First-principles data

Li3ClI2 [Imm2, No. 44] (-1.5% biaxial strain in the (001) plane) was studied in PBEsol (remark: without LO-TO splitting), where its highest optical phonon frequency at Γ equals 367 cm^-1.
Within DD-r2SCANH, Ca3CdO4 [Pmmm] is found to have a calculated bandgap energy of 4.84 eV.
Sr4PbSe5 [I4/m, No. 87] was studied in r2SCAN, where its V/N equals 30.6 A^3/atom.
Cd3Pt4In [I4/mmm, No. 139] was studied in PBEsol, where its V/N equals 16.8 A^3/atom.
Within PET-MAD-S 1.6 (machine-learned potential), Ba4N2HCl [R-3m] is found to have a shear modulus (VRH average) of 21.15 GPa, a Young's modulus E in the Hill approximation of 53.45 GPa, a stiffness matrix element C11 of 66.16 GPa, a stiffness matrix element C12 of 25.19 GPa, a stiffness matrix element C13 of 22.07 GPa and a stiffness matrix element C33 of 67.77 GPa.
Within PBEsol, Sr4PoS3 [Pm-3m, No. 221] is found to have a ΔE_f of -1.90 eV per atom.
Within r2SCAN, Li3Tl [Fm-3m, No. 225] (-0.5% biaxial strain in the (111) plane) is found to have a frequency of the lowest Γ-point optical mode (negative values denote imaginary frequencies) of 182.9 cm^-1.
TiSn3Se8 [P2/m] (+1.2% uniaxial strain along [100]) was studied in r2SCAN, where its density of states within about 0.4 eV of the Fermi energy equals 0.238 states/eV per atom.